When BeSe [#194] is calculated with HSE06 hybrid DFT, the theoretical band gap E_g is 1.11 eV. Measurements on BeSe (F-43m) find a band gap of 4.2 eV.
We ran AM05 on K2CuFeF6 [P4/mmm] and found that its enthalpy of formation is -2.29 eV/atom.
When Pb2HfTiO6 [#225] is calculated with DFT (PBEsol), the unit-cell parameter a is 8.030 Å, the density is 9.452 g/cm³, the average nearest-neighbor distance ⟨d_NN⟩ is 2.141 Å, the shortest Ti nearest-neighbour distance is 1.953 Å and the d_max from Ti to its first coordination shell is 1.953 Å.
When NbPt2 [#71] (cell parameters taken from VPt2) is calculated with vdW-DF-cx, the theoretical band gap E_g is 0.00 eV.
When TiTaAl6 [#123] is calculated with DFT-LDA, the volume per atom is 15.3 A^3/atom.
When TaMo3S8 [#187] (ε_biax = +1.5% in the (0001) plane) is calculated with PBE+D3(BJ), the DOS within ~0.4 eV of E_F is 0.176 states/eV per atom, the strain energy is 6.353 meV/atom and the average of the two in-plane principal stresses (tension taken as positive) is 3.972 GPa.
We ran DFT (PBEsol) on B2 PdIn and found that its average nearest-neighbor distance ⟨d_NN⟩ is 2.813 Å, its unit-cell parameter a is 3.248 Å and its average distance from the In site to its 8 nearest neighbors is 2.813 Å. In the lab, PdIn (Pm-3m) shows a = 3.246 Å (CsCl type).
We ran PET-OMat-S (machine-learned potential) on cubic Li3Bi (-1.5% [111] uniaxial strain) and found that its softest optical mode frequency at q = 0 (negative if unstable) is 150.8 cm^-1.
We ran r2SCAN meta-GGA on Sr2NiTeO6 [#87] (+1% [001] uniaxial strain) (remark: not the ground state) and found that its unit-cell parameter a is 5.532 Å, its lattice constant c is 8.113 Å, its density is 6.119 g/cm³, its average nearest-neighbor distance ⟨d_NN⟩ is 2.072 Å, its shortest Sr nearest-neighbour distance is 2.593 Å and its d_max from Sr to its first coordination shell is 2.768 Å. Measurements on unstrained Sr2NiTeO6 (monoclinic distorted perovskite, C2/m) find a density of 6.15 g/cm³ (X-ray density, X-ray diffraction).
We ran DFT (PBEsol) on ScInN2 [#166] (+3% (10-10) biaxial strain, out-of-plane dimension fixed) and found that its average of the two in-plane principal stresses (tension taken as positive) is 12.20 GPa.
When Pb3HfTi2O9 [Cmmm] is calculated with DFT (PBEsol), the enthalpy of formation is -2.42 eV/atom.
We ran HSE06@PBE on CuPt-ordered InGaP2 [#160] (ε_biax = -2.4% in the (10-10) plane) and found that its theoretical band gap E_g is 1.24 eV. In experiments on unstrained Ga0.5In0.5P (CuPt-ordered, R3m), the band gap is 1.85 eV (298 K, ordered alloy, smallest gap observed).